Simulation summary

Crystal	Method	Work of separation [J/m²]	Minimum atom–atom distance between film and substrate [Å]	Potential step due to the interface dipole [eV]
hexagonal CdS(0001)A on rhombohedral Bi₂Se₃(0001)	r2SCAN+rVV10	0.370	2.99	0.398
cubic NaBr(100) on monoclinic As₂Se₃(010)	r2SCAN+rVV10	0.252	3.12	-0.0918